At the BEEF-vdW level, Ca substituting for Ag in AgBC4N4 [P-43m] (1 in 4) shows a substitutional energy of -2.50 eV.

According to HSE06, Rh substituting for Ir (site 1 of 3) in MgSc6Ir5 [C2/m] (1 in 10) has a substitutional energy of 0.11 eV.

According to r2SCAN, Mn replacing vanadium (site 2 of 3) in Ru4ScV3 [P4/mmm] (on 1 of 12 sublattice sites) (remark: doubtful: the cells may be in different spin or electronic states, so their differences needn't come from the stated change) has a substitutional energy of -0.83 eV.

At the SevenNet-0 (machine-learned potential) level, Gd replacing La in Al3CuLa3Pd2 [P31m] (on 1 of 9 sublattice sites) shows a substitutional energy of -0.11 eV.

According to MACE-MPA-0 (machine-learned potential), Cl replacing O (next to 2 Bi and 1 In) in BiInO4 [Cmmm] (on 1 of 16 sublattice sites) has a substitutional energy of 0.85 eV.

According to r²SCAN+D3(BJ), Ta replacing Ti (next to 3 S and 3 Se) in Pt3S5Se5Ti2 [P1] (on 1 of 4 sublattice sites) has a substitutional energy of 1.11 eV.

At the MACE-MPA-0 (machine-learned potential) level, Cd replacing Ga in GaMg2O6Pt [R3] (on 1 of 4 sublattice sites) shows a substitutional energy of 3.20 eV.

At the PET-OMat-S (machine-learned potential) level, Cu substituting for Mg (site 1 of 2) in Mg2ZrFeRh4 [P4/mmm] (1 in 8) shows a substitutional energy of 1.12 eV.